crystal & case & functional & remark & result \\
\hline
theta-aluminium oxide & defect pair of N incorporated on the O sublattice and a vacant Al site, charge 0, spin 1, on the Al site with 4 O at a mean 1.77 Å and the O site with 3 Al at a mean 1.83 Å, about Cs symmetry, nucleus: Al with 6 O at 1.84 to 2.02 Å, 2.64 Å from the atom with the most spin, mean of 2 alike & r²SCAN on HSE06 geometries & - & e²qQ/h of ²⁷Al 3.50 MHz; N↑ − N↓ in the atom's Voronoi cell 0.014 electrons \\
amorphous In-Ga-Zn oxide (In:Ga:Zn = 1:4:1) & nearest metal to an H on metal at an O vacancy holding two H (charge 0) & r²SCAN ΔSCF & not checked against measurements; a learned potential made the glass; some sites include a lasting rearrangement of the glass & mean shift in Ga 2p core-electron binding energy (ΔCEBE) across 11 sites where the atom is gallium, measured from that element's average in the defect-free film -0.14 eV; lowest Ga 2p binding energy shift among 11 Ga sites with respect to the Ga average in the defect-free film -0.53 eV; shift in Ga 2p core-electron binding energy (ΔCEBE) from the Ga average of the film without defects, maximum of 11 gallium sites 0.14 eV; intersite spread in the chemical shift of the Ga 2p photoelectron binding energy (1σ, restricted to the 11 sites where that atom is Ga) 0.20 eV \\